{"formula": "Ruddlesden-Popper Sr2TiO4 with 2 Hf for Ti in 4 formula units", "case": "lowest arrangement found, stress-free, space group P21/c, the ideal Ruddlesden-Popper cell's axes a ≤ b, single domain at 0 K and fixed strain", "xc": "DFT-LDA", "remark": "the same calculation in r2SCAN+rVV10 missed its lab check", "mean static permittivity": 28.6, "static permittivity along a": 34.3, "static permittivity along b": 34.3, "static permittivity along c": 17.2}
{"formula": "Cd-substituted perovskite SrTiO3 (1 Cd on Sr sites per 8 formula units)", "case": "stress-free, space group C2, pseudocubic axes a ≤ b ≤ c, single domain at 0 K and fixed strain", "xc": "DFT (PBEsol)", "remark": "the same calculation in r2SCAN+rVV10 missed its lab check; a very soft mode makes the permittivity uncertain along one axis; functionals disagree on whether it's polar; the cell is polar, so this may be a frozen ferroelectric's response; omits the quantum motion that keeps real SrTiO3 non-polar", "mean static permittivity": 330, "static permittivity along a": 620, "static permittivity along b": 185, "static permittivity along c": 185}
{"formula": "Mg-substituted polar orthorhombic HfO2 with Mg on 3.12% of cation sites and 1.56% of the O sites vacant to compensate it", "case": "(001) film at +2% biaxial strain, one quasi-random Hf31MgO63 cell", "xc": "DFT (PBEsol)", "remark": "not checked against measurements", "mean static permittivity (at fixed strain)": 24.5, "static permittivity normal to the film (at fixed strain)": 24.7, "mean optical permittivity": 5.04, "static permittivity along the long axis a (at fixed strain)": 21.1, "static permittivity along b (at fixed strain)": 27.8, "static permittivity along the polar axis c (at fixed strain)": 24.7}
{"formula": "monoclinic (P21/c) Hf0.5Zr0.5O2 with Al on 6.25% of the cation sites and Ta on 6.25% of the cation sites", "case": "stress-free, one quasi-random Hf14Zr14Al2Ta2O64 cell", "xc": "r2SCAN+rVV10", "mean static permittivity (at fixed strain)": 18.9, "lowest principal static permittivity (at fixed strain)": 15.7, "middle principal static permittivity (at fixed strain)": 19.8, "highest principal static permittivity (at fixed strain)": 21.3}
{"formula": "Ba-doped, O-deficient tetragonal ZrO2 (P42/nmc) with Ba on 3.12% of cation sites and compensating vacancies on 1.56% of O sites", "case": "clamped to the polar phase's (001) plane at +1% biaxial strain, in its own lowest orientation, one quasi-random Zr31BaO63 cell", "xc": "DFT (PBEsol)", "remark": "the same calculation in r2SCAN+rVV10 missed its lab check; the tetragonal cell is distorted, and is tetragonal only on average; linear only in small fields", "mean static permittivity (at fixed strain)": 35.1, "static permittivity normal to the film (at fixed strain, with its fourfold axis in the film's plane)": 39.0, "lowest principal static permittivity (at fixed strain)": 20.8, "middle principal static permittivity (at fixed strain)": 39.0, "highest principal static permittivity (at fixed strain)": 45.4}
{"formula": "polar orthorhombic (Pca21) ZrO2 with Si on 6.25% of the cation sites", "case": "stress-free, one quasi-random Zr30Si2O64 cell", "xc": "DFT (PBEsol)", "mean static permittivity (at fixed strain)": 27.9, "static permittivity along the long axis a (at fixed strain)": 20.8, "static permittivity along b (at fixed strain)": 30.5, "static permittivity along the polar axis c (at fixed strain)": 32.2}
{"formula": "Ba-substituted perovskite SrTiO3 (3 Ba on Sr sites per 4 formula units)", "case": "lowest arrangement found, (001) film clamped to the lattice of LaNiO3, space group P4mm, pseudocubic axes a ≤ b, single domain at 0 K and fixed strain", "xc": "r2SCAN+rVV10 with PBEsol's Born charges and ε∞", "remark": "this method missed its lab check; for one orientation of the dopants; the cell is polar, so this may be a frozen ferroelectric's response; omits the quantum motion that keeps real SrTiO3 non-polar", "mean static permittivity": 36.0, "static permittivity normal to the film": 17.7, "static permittivity along a": 45.2, "static permittivity along b": 45.2, "static permittivity along c": 17.7}
{"formula": "Ta/N co-substituted polar orthorhombic Hf0.5Zr0.5O2, Ta at 6.25% of the cation sublattice and N at 3.12% of the anion sublattice", "case": "stress-free, one quasi-random Hf15Zr15Ta2O62N2 cell", "xc": "DFT (PBEsol)", "mean static permittivity (at fixed strain)": 24.9, "static permittivity along the long axis a (at fixed strain)": 21.8, "static permittivity along b (at fixed strain)": 27.4, "static permittivity along the polar axis c (at fixed strain)": 25.5}
{"formula": "Sm-doped, O-deficient tetragonal ZrO2 (P42/nmc) with Sm on 6.25% of cation sites and compensating vacancies on 1.56% of O sites", "case": "stress-free, one quasi-random Zr30Sm2O63 cell", "xc": "r2SCAN meta-GGA", "remark": "the same calculation in r2SCAN+rVV10 missed its lab check", "mean static permittivity (at fixed strain)": 48.6, "lowest principal static permittivity (at fixed strain)": 21.2, "middle principal static permittivity (at fixed strain)": 61.1, "highest principal static permittivity (at fixed strain)": 63.4}
{"formula": "rutile TiO2", "case": "(001) film clamped to the lattice of RuO2, space group P42/mnm, the ideal rutile cell's axes a ≤ b, single domain at 0 K and fixed strain", "xc": "DFT (PBEsol)", "remark": "the same calculation in r2SCAN+rVV10 missed its lab check; undoped rutile TiO2 comes out much too soft", "mean static permittivity": 265, "static permittivity normal to the film": 388, "static permittivity along a": 203, "static permittivity along b": 203, "static permittivity along c": 388}
{"formula": "La,Ti-codoped t-Hf0.5Zr0.5O2 (P42/nmc) with 6.25% La and 3.12% Ti on the cation sublattice and 1.56% of O sites vacant for charge compensation", "case": "stress-free, one quasi-random Zr15Hf14La2TiO63 cell", "xc": "DFT (PBEsol)", "remark": "the same calculation in r2SCAN+rVV10 missed its lab check; the tetragonal cell is distorted, and is tetragonal only on average", "mean static permittivity (at fixed strain)": 43.7, "lowest principal static permittivity (at fixed strain)": 22.8, "middle principal static permittivity (at fixed strain)": 48.7, "highest principal static permittivity (at fixed strain)": 59.5}
{"formula": "perovskite-type CaHfO3", "case": "(001) film at -2% biaxial strain, space group P21/m, pseudocubic axes a ≤ b, single domain at 0 K and fixed strain", "xc": "r2SCAN+rVV10 with PBEsol's Born charges and ε∞", "remark": "not checked against measurements", "mean static permittivity": 25.1, "static permittivity normal to the film": 27.2, "static permittivity along a": 18.9, "static permittivity along b": 29.2, "static permittivity along c": 27.2}